formula & symmetry & case & functional & result \\
\hline
IrCoGe$_2$Si$_2$ & C2/m & - & r2SCAN & average volume per atom 15 A^3/atom \\
A15 niobium-three-tin & Pm$\bar{3}$n & Au on the Nb site, 1 of 24 replaced & PBEsol & substitutional energy -0.2 eV \\